Computed values

Q: What does r2SCAN+rVV10 give for C₉H₁₅F₃O₃ (space group P6₃)?
A: The n(F 2p) per atom summed over filled states is 5.4 and the occupied F 2p band centre relative to the VBM is -4.66 eV.

Task: estimate the r²SCAN result for N₃ScTi₂ (space group Immm).
Answer: ε′(633 nm) -3.8 and imaginary part of the dielectric constant at a wavelength of 633 nm 1.7

Task: estimate the r2SCAN+rVV10 result for CuSeSrTe₂Y (space group Cmcm).
Answer: distance between the nearest copper and selenium atoms 2.53 Å, distance between the nearest copper and tellurium atoms 2.62 Å, distance between the nearest yttrium and selenium atoms 2.86 Å and distance between the nearest strontium and selenium atoms 3.14 Å

Q: What does r²SCAN give for C₃P₃Ta₂V₄ (space group C2/c)?
A: The DOS(EF) (with SOC) is 0.43 per eV per atom and the cohesive energy including spin-orbit coupling is 6.33 eV atom⁻¹.

Q: What does r²SCAN give for GeLa₄Pd₃ (space group Pmm2)?
A: The elastic constant C11 is 98.7 GPa, the elastic constant C12 is 58.4 GPa, the elastic constant C13 is 54.3 GPa, the elastic constant C22 is 87.5 GPa, the elastic constant C23 is 60.9 GPa and the elastic constant C33 is 83.2 GPa.

Q: What does r²SCAN give for La3Sn (space group Pm-3m)?
A: The bulk modulus is 41 GPa.

Q: What does r²SCAN give for Ba₃F₈Sr (space group I4/mmm)?
A: The elastic constant C11 is 101 GPa, the elastic constant C12 is 45.8 GPa, the elastic constant C13 is 45.3 GPa, the elastic constant C33 is 101 GPa, the elastic constant C44 is 27.3 GPa and the elastic constant C66 is 27.3 GPa.

Q: What does r2SCAN+rVV10 give for MgTe (magnesium telluride) (space group P4/nmm)?
A: The EFG Vzz (Mg) is 0.79 ×10²¹ V/m², the asymmetry parameter of the electric field gradient at Mg is 0.00, the Mg NQCC (absolute value) is 3.80 MHz, the highest Mg NQR frequency is 1.14 MHz, the EFG Vzz (Te) is -4.89 ×10²¹ V/m² and the asymmetry parameter of the electric field gradient at Te is 0.00.

Q: What does HSE06 give for CsOTe₂Ti₂ (space group P4/mmm)?
A: The largest absolute integrated magnetization in any Ti atomic sphere is 0.84 Bohr magnetons.

Q: What does r²SCAN give for AgF₈HgLi₂ (space group P1̄)?
A: The distance between the nearest lithium and fluorine atoms is 1.89 Å, the distance between the nearest silver and fluorine atoms is 1.93 Å and the distance between the nearest mercury and fluorine atoms is 2.05 Å.

Task: estimate the HSE06 result for C4H18Cl3GdN6O8 (space group C2/c).
Answer: calculated smallest direct gap 6.22 eV

Task: estimate the r²SCAN result for Cu₄Rh₃Zr₂ (space group C2/m).
Answer: interband contribution to ε2 at 0.5 eV 59, interband contribution to ε2 at 0.75 eV 39, interband contribution to ε2 at 1 eV 38, interband contribution to ε2 at 1.25 eV 35, interband contribution to ε2 at 1.5 eV 24 and interband contribution to ε2 at 2 eV 22